With r2SCAN-D4//PBE0-D3(BJ), we obtain for the gas-phase reaction TiCp(OMe)3 + HF → TiCpF(OMe)2 + MeOH (remark: not checked against measurements) a reaction enthalpy at 298 K of -48.8 kJ/mol. With HSE06 on r2SCAN geometries (VASP), we obtain for antimony on a phosphorus site at a coherent twin boundary (CTB) on (111) in boron phosphide [F-43m, #216] (rotation twin, charge state 0, relative to the same site in the bulk) (remark: not checked against measurements) a site energy (1.0 Å from the fault's middle towards the cation face, in hexagonal stacking) of -0.120 eV and a site energy (1.6 Å from the fault's middle towards the anion face, in cubic stacking) of -0.030 eV. Calculations on a C atom (bonded to 2 F and C, and to 2 Mo of the surface) of intact adsorbed hexafluorobutadiene on clean Mo(110) (adsorbate coverage of 0.89 per nm²) with PBEsol ΔSCF on r2SCAN+rVV10 geometries (remark: not checked against measurements; at best metastable, as a reacted form is lower) yield a core-level C 1s binding-energy shift (relative to C bonded to 2 F and C in gaseous C4F6, after adding the adsorbate-free surface's work function) of -3.37 eV. Calculations on gaseous MoH2F4 (name: tetrafluorodihydridomolybdenum) with binary-encounter-Bethe (BEB) theory on Hartree-Fock orbitals with an ωB97M-V threshold (remark: not checked against measurements; Hartree-Fock's electronic state may differ from DFT's) yield a peak total electron-impact ionization cross section of 8.04 Å² and an electron energy at the peak of the ionization cross section of 116 eV. Calculations on F-43m GaAs containing 3.4×10²⁰ cm⁻³ of Si_As defects (1.56% of As sites) (periodic dopants in the neutral charge state, lattice vectors of the r2SCAN-relaxed undoped host, spin-orbit effects omitted) with LAK on r2SCAN geometries (remark: the same calculation in HSE06 missed its lab check) yield a rise of the absorption edge of 0.249 eV, an optical effective mass of the holes of 0.420 m_e and a unscreened plasma energy of 1.06 eV. With LAK on r2SCAN geometries, we obtain for a Zn atom (bonded to 3 O and 1 H; to 4 O without the defect; 1.69 Å from the defect) at interstitial H (charge -1; as H on metal; nearest metals Zn at 1.6 Å, Zn at 1.7 Å, Zn at 2.7 Å, Zn at 3.0 Å and Zn at 3.0 Å) in amorphous oxide with a metal composition of In:Ga:Zn = 1:3:6 (remark: such values missed their lab check; a learned potential made the glass; usually not the lowest form at this charge; the sign means little, as η is near 1) a quadrupole coupling C_Q of ⁶⁷Zn of 22.9 MHz. With r2SCAN+rVV10, we obtain for one Al atom on suspended single-layer 1H-WS2 with a vacancy cluster of one W plus three nearest-neighbour S atoms, cut from the top face (adsorption from the upper side, 77 sheet atoms per supercell) a highest filled level relative to the vacuum (on the atom's side) of -5.60 eV and a lowest empty level relative to the vacuum (on the atom's side) of -5.23 eV. Calculations on the (122) twin boundary in C54 TiSi2 (axes chosen with a < b < c) with PBEsol + Landauer transport (remark: the same calculation in r2SCAN missed its lab check on pure metals' clean boundaries) yield a specific resistance of 1.66 fΩ m², a mean electron reflection probability of 51.1 % and a Landauer conductance per area of 0.3075 ×10¹⁵ S/m². With rev-vdW-DF2, we obtain for an ordered monolayer of the phosphonic acid C12H24F3O3P (R-PO(OH)2 → RPO3H* + ½ H2, R = 12,12,12-trifluorododecyl) on clean Cu(111) (remark: this kind of calculation missed its lab check) a packing density with the lowest energy per molecule (out of 3.04, 3.64 and 4.55) of 4.55 molecules/nm². Calculations on the reaction C2H3O2* + H2O → AcOH + OH* at a full inhibitor layer of acetic acid (bound by AcOH + OH* → C2H3O2* + H2O; 3.4 per nm²) on a-WO3 surface (4.1 OH nm⁻²) representing the native oxide of tungsten (supercell area of 1.46 nm²) with optB88-vdW//r2SCAN+rVV10 (remark: r2SCAN+rVV10 missed its lab check on layers' densities and losses; a higher saddle may lie on the way; one patch of a glass that a learned potential made) yield a transition-state energy (relative to the separated reactants) of 0.90 eV. With transition-state theory on optB88-vdW//r2SCAN+rVV10, we obtain for the reaction O-[C3H9Si]* + Hf(NMe2)4 → O-Hf(NMe2)3* + [C3H9Si]NMe2 (Hf(NMe2)4 = tetrakis(dimethylamido)hafnium) at a full inhibitor layer of (dimethylamino)trimethylsilane (bound by SiMe3(NMe2) + H* → SiC3H9* + C2H7N; 2.0 per nm²), less one molecule per cell, on β-Si3N4(0001) with 6.0 OH and 6.0 NH per nm² (1.50 nm² cell, gas at 10 Pa) (remark: not checked against measurements; an unconfirmed saddle; the slab has a lower form; with estimated vibrations) a log10 of the rate constant of the reaction from the adsorbed state in s⁻¹ (250 °C) of -12.5. Calculations on an isolated Al⁰–Ca⁰ atom pair (lowest electronic state found, classical scattering, repulsive part of the potential, vs. center-of-mass energy) with scalar-relativistic PBE0 (remark: not checked against measurements) yield a momentum-transfer cross section (at 100 eV) of 3.35 Å², a momentum-transfer cross section (at 300 eV) of 1.75 Å², a momentum-transfer cross section (at 1000 eV) of 0.756 Å² and a momentum-transfer cross section (at 3000 eV) of 0.325 Å². Calculations on CH3CH(ads) → CH3(ads) + CH(ads) on Ir(111) with harmonic transition-state theory on r2SCAN+rVV10//rev-vdW-DF2 (remark: the same calculation in rev-vdW-DF2 missed its lab check on barriers) yield a log10 of the forward rate constant in s⁻¹ (200 °C) of 4.0, a log10 of the forward rate constant in s⁻¹ (300 °C) of 5.5, a log10 of the forward rate constant in s⁻¹ (400 °C) of 6.7 and a log10 of the backward rate constant in s⁻¹ (300 °C, per site at unit coverages) of -0.4. With RPBE ΔSCF on r2SCAN+rVV10 geometries, we obtain for a Cl atom (bonded to 3 Co of the surface; one of 2 alike) of reacted MoOCl4 (split into Cl2MoO (on Co) and 2 × Cl (on Co)) on clean Co(0001) (adsorbate coverage of 1.19 per nm²) (remark: not checked against measurements; other products may be lower) a core-level Cl 2p3/2 binding-energy shift (relative to Cl bonded to Mo in gaseous MoOCl4, after adding the adsorbate-free surface's work function) of -2.30 eV. Calculations on an O atom (bonded to 2 In, 1 Ga and 1 Zn at 1.87 to 2.46 Å) in low-density a-InGaZnO4 (ρ = 4.75 g/cm³) (pristine structure from quench run 3) with HSE06 on r2SCAN geometries (remark: such values missed their lab check; a learned potential made the glass) yield a quadrupole coupling C_Q of ¹⁷O of 4.22 MHz. With r2SCAN+rVV10, we obtain for TiO2 (anatase, 8 f.u.) with Al on 2 of the Ti sites and 2 H in interstitial positions (stress-free P21 structure, lowest-energy arrangement identified, parent anatase axes, a ≤ b) (remark: this method missed its lab check) a soft-mode frequency along a of 267 cm-1, a soft-mode frequency along b of 267 cm-1, a soft-mode frequency along c of 322 cm-1, a soft-mode share of the ionic permittivity along a of 0.15, a soft-mode share of the ionic permittivity along b of 0.15 and a soft-mode share of the ionic permittivity along c of 0.32. Calculations on gaseous In(NH2)3 (name: triamidoindium) with binary-encounter-Bethe (BEB) theory on Hartree-Fock orbitals with an ωB97M-V threshold (remark: not checked against measurements) yield an electron-impact ionization rate coefficient (Maxwellian electrons, kT = 2 eV) of 4.3e-16 m³/s, an electron-impact ionization rate coefficient (Maxwellian electrons, kT = 3 eV) of 3e-15 m³/s, an electron-impact ionization rate coefficient (Maxwellian electrons, kT = 5 eV) of 1.7e-14 m³/s and an electron-impact ionization rate coefficient (Maxwellian electrons, kT = 10 eV) of 8.3e-14 m³/s. With r2SCAN, we obtain for H trapped at a vacancy of V in VC [Fm-3m] (H next to 5 V, host C displaced off the lattice sites, including the vacancy's formation, H taken from H2 gas, removed V referred to the pure element) (remark: not checked against measurements; run without spin, though r2SCAN would give the crystal moments) a solution energy (without zero-point energy) of 4.10 eV and a solution energy (with zero-point energy) of 4.12 eV. With r2SCAN on r2SCAN+rVV10 geometries, we obtain for one He atom in amorphous SiO2 with one OH group to six Si (modelled as Si36O75H6) (at one cell's lowest site, centred 2.94 Å from the nearest atom of the undisturbed glass, closest contact He to O 2.96 Å) (remark: not checked against measurements; the glass is a bond-switching model) a solution energy (from the free gas, negative if bound) of 0.00 eV. With r2SCAN+rVV10//rev-vdW-DF2, we obtain for the reaction Sc(MeCp)3(g) + 3 Al(CH3)3(g) → Al3Sc(s) + 3 cyclo[C(CH2)CHCHCHCH](g) + 9/2 C2H4(g) + 6 H2(g) (remark: this method missed its lab check, putting depositions too far uphill) an electronic reaction energy of 11.34 eV, a reaction free energy with each gas at 1 bar (200 °C) of 4.96 eV, a reaction free energy with each gas at 1 bar (300 °C) of 3.88 eV and a reaction free energy with each gas at 1 bar (400 °C) of 2.80 eV. Calculations on rhodium pentafluoride [P21/c, #14] with rev-vdW-DF2 (remark: open d shells are described poorly without a U) yield a shortest F-F distance of 2.626 Å and a shortest F-Rh distance of 1.835 Å. With ωB97M-V//ωB97X-D3(BJ), we obtain for gaseous RuMe4 (name: tetramethylruthenium) (remark: not checked against measurements) a vertical ionization energy of 7.57 eV, an adiabatic ionization energy of 7.48 eV, an adiabatic electron affinity of 0.43 eV and an anion vertical detachment energy of 1.52 eV. Calculations on interstitial H in monoclinic ZrO2 [P21/c] (in its lowest form at each charge) with HSE06 (remark: not checked against measurements) yield a change in formation energy at a hydrostatic volume change of -1.5% (charge +1, Fermi level at the valence band top) of 2 meV, a change in formation energy at a hydrostatic volume change of +1.5% (charge +1, Fermi level at the valence band top) of -30 meV, a change in formation energy at -2% biaxial strain in the (001) plane (charge +1, Fermi level at the valence band top) of 38 meV, a change in formation energy at +2% biaxial strain in the (001) plane (charge +1, Fermi level at the valence band top) of -65 meV, a change in formation energy at -1% strain under uniaxial stress along [100] (charge +1, Fermi level at the valence band top) of -24 meV and a change in formation energy at +1% strain under uniaxial stress along [100] (charge +1, Fermi level at the valence band top) of 16 meV. Calculations on Ga_C in cubic diamond (carbon) (defects of charge -1, ignoring scattering from mobile carriers) with HSE06 (partly with r2SCAN force constants) + T-matrix and Boltzmann transport (remark: the same calculation in r2SCAN missed its lab check on dopants that give free carriers) yield a lattice thermal conductivity at 300 K (1e17 defects/cm³) of 2590 W/(m K), a lattice thermal conductivity at 300 K (1e18 defects/cm³) of 2400 W/(m K), a lattice thermal conductivity at 300 K (1e19 defects/cm³) of 1670 W/(m K) and a lattice thermal conductivity at 300 K (1e20 defects/cm³) of 631 W/(m K). With HSE06, we obtain for free-standing 2H-MoS2 monolayer with Ir at the Mo site (remark: a hybrid suits the metal reservoir poorly; a lower bound, as the guest's own compounds aren't counted; not checked against measurements) a formation energy when neutral (Mo-rich, with Ir from fcc Ir) of 4.28 eV and a formation energy when neutral (S-rich, with Ir from fcc Ir) of 1.36 eV. Calculations on Ti on Ta's site in TaC [Fm-3m] (rich limits set by the pure elements or spontaneous vacancies, ignoring other compounds) with r2SCAN (remark: not checked against measurements) yield a solution energy (Ta-rich, Ti from bulk Ti) of -1.94 eV and a solution energy (C-rich, Ti from bulk Ti) of -2.57 eV. With r2SCAN+rVV10, we obtain for the reaction Zn* + TMEDA(g) → Zn(TMEDA)* (TMEDA = tetramethylethylenediamine) at a top Zn atom (originally bonded to 4 F and 1 O) on fluorinated wurtzite ZnO(10-10), with 11.9 F per nm² (1.34 nm² cell) (remark: not checked against measurements; a state may be metastable; the surface is metastable, as it has a lower form) a reaction energy of the ligand's uptake of -2.21 eV. Calculations on the initial uptake of tricarbonyl(cycloheptatriene)molybdenum with no inhibitor on adsorbate-free W(110) against non-crystalline Si3N4 with 4.3 NH2 and 4.3 NH per square nanometre (10 Pa precursor partial pressure) with transition-state theory on rev-vdW-DF2//r2SCAN+rVV10 (no better than guessing on published processes) (remark: this method missed its lab check on sticking probabilities; first steps on ideal surfaces, not a film's selectivity; one patch of a glass that a learned potential made; the slab has a lower form; this approach missed its lab check on selectivity; uptake on W(110) may be too high) yield a log10 of the uptake rate on W(110) over that on Si3N4 (150 °C) of 15.4, a log10 of the uptake rate on W(110) over that on Si3N4 (250 °C) of 13.5 and a log10 of the uptake rate on W(110) over that on Si3N4 (350 °C) of 12.2. Calculations on an In atom (neighbours O at 2.01, 2.04, 2.12 and 2.14 Å; nearest metal Zn at 2.90 Å; 4.53 Å from the defect) at an O vacancy (charge +1; the missing O was bonded to 1 In, 1 Ga and 2 Zn; nearest metals Ga at 1.8 Å, In at 2.3 Å, Zn at 2.3 Å, Zn at 2.5 Å and Zn at 3.4 Å) in amorphous oxide with a metal composition of In:Ga:Zn = 4:1:1 with LAK on r2SCAN geometries (remark: a learned potential made the glass; it may ionize in a larger cell; this form is never the stable one in HSE06) yield a net s spin on the atom (in its PAW sphere) of 0.003 electrons, a net p spin on the atom (in its PAW sphere) of 0.002 electrons and a net d spin on the atom (in its PAW sphere) of 0.001 electrons. Calculations on the reaction O-H* + SiMe(OMe)3 → O-SiMe(OMe)2* + MeOH (first ligand exchange) on α-cristobalite SiO2(101) surface with a single-silanol density of 4.9 nm⁻² (surface supercell of 1.63 nm²) with r2SCAN+rVV10 yield a lower bound on the transition state's imaginary frequency of 900 cm-1. Calculations on chlorine at the (10-11)[1-210] symmetric tilt grain boundary in hcp ruthenium (Γ = 1/0.66 atoms/nm²) with r2SCAN (remark: only its sign was checked against measurements) yield a Rice-Wang change in the work of separation per solute atom (negative if embrittling) (solute left where the cleavage finds it) of -4.74 eV and a change in the work of separation per area (solute left where the cleavage finds it) of -1.16 J/m². Calculations on the gas-phase reaction Al2H2(CH3)4 → 2 AlH(CH3)2 with RPBE//PBE0-D3(BJ) (remark: not checked against measurements) yield a dissociation enthalpy at 298 K of 118.1 kJ/mol.